Calculated properties

HSE06 gives rhombohedral Zn2SiO4 (R-3, #148) an E_form of -2.18 eV per atom. Measurements on it find a formation enthalpy of -1636.7 kJ/mol (298 K).

r2SCAN gives CeY11Co35GaB24 (Amm2) an E_form of -0.39 eV per atom.

r2SCAN gives triclinic Ba4TaN4 (P-1, #2) an E_form of -1.07 eV per atom.

r2SCAN gives tetragonal Fe2BeB2 (P4/mbm, #127) an E_form of -0.30 eV per atom.

HSE06 predicts that LaAuO2 (R-3m) has an E_form of -2.26 eV per atom.

r2SCAN predicts that monoclinic La8Ni3CoO16 (C2/m, #12) has an E_form of -2.96 eV per atom.

r2SCAN gives tetragonal SrRu2O8 (I-4, #82) an E_form of -1.28 eV per atom.

r2SCAN+rVV10 predicts that triclinic InNbF8 (P1, #1) has an E_form of -3.13 eV per atom.

HSE06 gives orthorhombic inverse perovskite Ca3GeO (Pnma, #62) an E_form of -1.60 eV per atom.

r2SCAN predicts that ScAl3N4 (Pmn21) has an E_form of -1.66 eV per atom.

r2SCAN+rVV10 predicts that cubic LiNiBi (F-43m, #216) has an E_form of -0.15 eV per atom.

r2SCAN predicts that orthorhombic Ho6AsP4 (Cmcm, #63) has an E_form of -1.69 eV per atom.

r2SCAN predicts that monoclinic Ba8V15ReO40(SeO3)8 (Pm, #6) has an E_form of -2.29 eV per atom.

r2SCAN gives rhombohedral PrCuO2 (R-3m, #166) an E_form of -2.40 eV per atom.

r2SCAN+rVV10 predicts that tetragonal Ni2SnSe2 (I4/mmm, #139) has an E_form of -0.13 eV per atom.

r2SCAN gives cubic RhCuAl2 (Fm-3m, #225) an E_form of -0.67 eV per atom.